β-Si3N4(0001) bearing 6.0 NH2/nm² and 6.0 NH/nm², then modified with 1.3 added HF/nm², recoil ejection of NH3 from the surface, single trajectory, 0.4487 eV kick to the whole NH3 along the outward normal, not covalently bound, N 0.64 Å below the topmost atom, 1.50 nm² surface cell at 0 K
functional: r²SCAN molecular dynamics
remark: may be off, as the trajectory didn't conserve energy well
force on NH3 at 23.8 fs (positive back toward the surface): 0.20 eV/Å
force on NH3 at 49.3 fs (positive back toward the surface): 0.18 eV/Å
force on NH3 at 79.3 fs (positive back toward the surface): 0.10 eV/Å